hybrid DFT (HSE06) predicts that Y6GeTe3Se2 (C2/m) has a ΔHf of -1.70 eV per atom.
DFT (r2SCAN) predicts that HfZrAg4 (Immm) has a ΔHf of -0.02 eV per atom.
DFT-PBEsol predicts that Ga2VZr3C2 (P-3m1) has a ΔHf of -0.68 eV per atom.
PBE+U predicts that Gd2Er3Si3C (P6_3/mcm) has a ΔHf of -0.59 eV per atom.
rSCAN gives Re7V2 (P-3m1) (remark: doubtful: it includes the strain energy of another functional's geometry) a ΔHf of -0.09 eV per atom.
PET-OMAD-S (machine-learned potential) predicts that SrP (C2/m) has a ΔHf of -0.88 eV per atom.
DFT-PBEsol predicts that Ba2MgAs2 (Cmc21) has a ΔHf of -1.07 eV per atom.
MS0 predicts that Zn7PbO8 (P3m1) (remark: doubtful: it includes the strain energy of another functional's geometry) has a ΔHf of -1.38 eV per atom.
DFT-PBEsol gives sodium bismuth titanate (C2/c) a ΔHf of -2.45 eV per atom.
DFT-PBEsol gives Pb4HgSSe4 (R3m) a ΔHf of -0.27 eV per atom.
PET-MAD-S 1.6 (machine-learned potential) predicts that Ga2Zr5C3 (R-3m) has a ΔHf of -0.91 eV per atom.
hybrid DFT (HSE06) gives CaTa3N (Cmcm) (remark: doubtful: it includes the strain energy of another functional's geometry) a ΔHf of -0.11 eV per atom.
PET-OMAD-S (machine-learned potential) predicts that AgRe2 (Fmmm) has a ΔHf of 0.42 eV per atom.
MACE-MPA-0 (machine-learned potential) gives MnCo4Fe4 (I4/mmm) a ΔHf of 0.05 eV per atom.
DFT (LDA) predicts that InAuCoSb (P2/m) (remark: doubtful: it includes the strain energy of another functional's geometry) has a ΔHf of 0.04 eV per atom.
DFT (LDA) predicts that C18H4F4N4S4 (P-1) (remark: doubtful: it includes the strain energy of another functional's geometry) has a ΔHf of -0.09 eV per atom.
PET-OMat-S (machine-learned potential) predicts that Co4Pt3Ge4 (P3m1) has a ΔHf of -0.19 eV per atom.
DFT-PBEsol predicts that nickel carbide (P6_322) has a ΔHf of 0.01 eV per atom. Experimentally, Ni3C (R-3c) has a formation enthalpy of 9.2 kcal/mol, or 0.0997 eV/atom (298 K).
DFT-PBEsol gives PdNiGe2 (P2_1/m) a ΔHf of -0.34 eV per atom.
PET-OMat-S (machine-learned potential) predicts that YCr2Si2 (I4/mmm) has a ΔHf of -0.46 eV per atom.
PET-MAD-S 1.6 (machine-learned potential) predicts that Hg2C (Fm-3m) has a ΔHf of 1.62 eV per atom.
DFT (LDA) predicts that Mo3WSe3Te5 (P3m1) (remark: doubtful: it includes the strain energy of another functional's geometry) has a ΔHf of -0.34 eV per atom.
rev-vdW-DF2 gives Lu2Ge2O5 (P-3m1) a ΔHf of -2.30 eV per atom.
hybrid DFT (HSE06) predicts that Cu2SiTe4 (I-42m) (remark: doubtful: it includes the strain energy of another functional's geometry) has a ΔHf of -0.06 eV per atom.
DFT-PBEsol predicts that LiAgGaBO4 (I-4) has a ΔHf of -1.81 eV per atom.
RPA@r2SCAN predicts that TaWSe4 (Cmm2) has a ΔHf of -0.75 eV per atom.
DFT-PBEsol predicts that In3Pd2Y (P6/mmm) has a ΔHf of -0.55 eV per atom.
mBEEF predicts that InIr4Ca2Ge3 (P-4m2) (remark: doubtful: it includes the strain energy of another functional's geometry) has a ΔHf of -0.60 eV per atom.
PET-OMat-S (machine-learned potential) predicts that AlKSTe (I2_12_12_1) has a ΔHf of -1.00 eV per atom.
WC predicts that La2NaO3H (Immm) has a ΔHf of -2.42 eV per atom.
DFT (r2SCAN) predicts that Ru3Rh2Co7 (P3m1) has a ΔHf of 0.10 eV per atom.
DFT-PBEsol gives SnErO (P4/nmm) a ΔHf of -2.14 eV per atom.